DFT results

Q: What does r2SCAN+rVV10 give for ordered Si0.5Ge0.5 (space group P3m1)?
A: The V/N is 21.3 Å³ per atom.

Q: What does PET-MAD-S 1.6 (machine-learned potential) give for WTa3Si4 (space group Pmm2) (remark: doubtful: it relaxed to a cell whose proportions differ from the given one's by over 8%; without LO-TO splitting)?
A: The highest-frequency Γ mode without LO–TO splitting is 405 cm^-1.

Q: What does HSE06@PBE give for NbTaLi2O6 (space group R3)?
A: The theoretical energy gap is 5.44 eV.

Q: What does rVV10 give for SnO (space group Pmn2_1) (at 2 GPa)?
A: The longest Sn–neighbour distance in the first coordination sphere is 2.197 angstrom and the relative volume change is -7.980 %.

Task: estimate the MACE-MPA-0 (machine-learned potential) result for Nb2RuCu (space group P4/mmm).
Answer: V/N 15.7 Å³ per atom

Task: estimate the PBEsol result for ordered Si0.5Ge0.2Sn0.3 (space group Cm) (+3% biaxial strain in the (001) plane, other dimensions held).
Answer: mean NN distance 2.495 angstrom, shortest bond length from Sn to its first coordination sphere 2.599 angstrom and longest Sn–neighbour distance in the first coordination sphere 2.852 angstrom

Task: estimate the PBEsol result for Ti3TaSi4 (space group Pmmm).
Answer: formation energy -0.52 eV per atom

Task: estimate the PBE result for CaLa4HgSe8 (space group I-4).
Answer: formation energy -1.72 eV per atom